{"formula": "amorphous InGaZnO4 of low density (4.75 g/cm³)", "case": "O atom (bonded to 2 Ga and 1 Zn at 1.85 to 2.22 Å), defect-free, quenched sample 5", "xc": "r2SCAN", "remark": "such values missed their lab check; a learned potential made the glass", "¹⁷O NMR quadrupolar coupling parameter C_Q [MHz]": 6.01, "electric field gradient asymmetry parameter": 0.14}